Computed values

Within RPBE//rev-vdW-DF2, H loss from adsorbed CH$_3$CH$_2$OH to give CH$_3$CHOH* and H* on Mo(110) after preadsorption of 2.3 C5H5 per nm² (1.75 nm² cell) (remark: the reactant is unbound in this method, so this means little) is found to have an activation barrier relative to the adsorbed reactant of 0.99 eV.

Within r2SCAN+rVV10//rev-vdW-DF2, NH$_3$* → NH$_2$* + H* on Ru(10$\bar{1}$5) with 2.4 Me-amd per nm² (1.69 nm² cell, Me-amd: N,N'-dimethylacetamidinate) (remark: the same calculation in rev-vdW-DF2 missed its lab check on clean surfaces' barriers) is found to have an activation barrier relative to the adsorbed reactant of 1.17 eV and a reverse E$_a$ relative to isolated adsorbed products of 1.71 eV.

Within rev-vdW-DF2, on Ir(100), the step Ir(cyclo-CH$_2$CHCHCHCHCH)(a) → Ir(a) + cyclo-CH$_2$CHCHCHCHCH(a) (remark: this method missed its lab check; an earlier saddle may be higher) is found to have an activation barrier relative to the adsorbed reactant of 0.67 eV.

CH$_3$I* dissociation to CH$_3$* + I* on the (110) face of Al-terminated D0₂₃ (ZrAl3-type) ZrAl$_3$ was studied in RPBE//rev-vdW-DF2, where its activation barrier relative to the adsorbed reactant equals 0.54 eV and its TS energy vs. gas-phase reactant equals 0.48 eV.

Within rev-vdW-DF2, the surface reaction CH$_3$OH* → CH$_3$* + OH* on Rh(111) precovered with 1.9 (EtCp)/nm² (1.57 nm² cell) (remark: this method missed its lab check on clean surfaces' barriers) is found to have an activation barrier relative to the adsorbed reactant of 2.08 eV, a reverse E$_a$ relative to isolated adsorbed products of 2.21 eV and a TS energy vs. gas-phase reactant of 1.48 eV.

Within RPBE//rev-vdW-DF2, the reaction Al(C2H5)2(EtCp)* → Al(C2H5)(EtCp)* + C2H5* on Al-terminated NiAl(100) (remark: an adsorbate's ring lies on the surface, and has nearly left its metal) is found to have an activation barrier relative to the adsorbed reactant of 0.61 eV.